Pca2_1 ZrO2(110)/Im-3m Fe(110) / r2SCAN+rVV10 (remark: this method missed its lab check) / out-of-plane static dielectric constant of the film material (bulk value) 24.4 / bulk ε_∞,zz of the film material (z along the film normal) 5.11